Computed values

Meep, on r2SCAN with the gap of HSE06 run on K3Tl(TeO3)2 (P-3, #147) finished: efficiency of a flat lens's zone at 532 nm = 20.8 %
r²SCAN run on ZrTiC (Imma, #74), spin-orbit: if heavy finished: phonon-limited resistivity at 300 K along the best direction in r2SCAN, with any correction for spin-orbit coupling = 35.33 μΩ cm, ratio of the highest to the lowest resistivity by direction in r2SCAN, with any correction for spin-orbit coupling = 1.97, phonon-limited resistivity at 77 K by Ziman's formula in r2SCAN, with any correction for spin-orbit coupling = 4.51 μΩ cm, rise of the phonon-limited resistivity with temperature at 300 K = 0.427 % per K, Drude lifetime of the electrons at 300 K in r2SCAN, with any correction for spin-orbit coupling = 27.1 fs, plasma energy in r2SCAN, with any correction for spin-orbit coupling = 1.97 eV
r²SCAN run on Ti2AlGe3 (Amm2, #38) finished: phonon-limited resistivity at 300 K along the best direction = 13.92 μΩ cm
r²SCAN run on Ta4FeGa (P3m1, #156) finished: largest atomic moment = 2.23 μB, magnetisation = 0.00 T, size of the spin polarisation at Fermi level = 0.00 %, lead of parallel spins over the best other order = -22 meV per magnetic atom
r2SCAN's bands with HSE06's correction to the gap (with spin-orbit coupling) run on rock-salt SrPo, temperature: 300, carriers: holes, doping: 19 finished: calculated band gap with spin-orbit coupling = 1.54 eV
r2SCAN+rVV10 run on NaCuTe (P4/nmm), (001) surface finished: ionization potential = 2.90 eV
Boltzmann equation in r2SCAN run on InCr(BO3)2 (R-3, #148) finished: share of the lattice thermal conductivity that is tunnelling between modes at 300 K by the Boltzmann equation in r2SCAN = 1.17 %, mean width of the phonons, as a share of their frequency, at 300 K by the Boltzmann equation in r2SCAN = 0.72 %
derived from displacements and Berry phases for the dielectric response (r2SCAN+U) run on V2O3 (C2/c, #15) finished: lowest polar vibration = 334 cm⁻¹
r²SCAN run on Nb2Ru3Cd (P-3m1, #164) finished: energy of formation = -0.25 eV per atom
r²SCAN run on SrAlSi(10-12) surface (P-6m2, #187) finished: surface energy = 0.94 J/m²
r2SCAN, with independent particles run on SrIrIn4 (Pmma, #51) finished: film's extinction coefficient k at 193 nm = 1.92, film's refractive index n at 193 nm = 0.93
r²SCAN run on Na2Pt3Ge (R-3m, #166) finished: volume = 17.2 Å³ per atom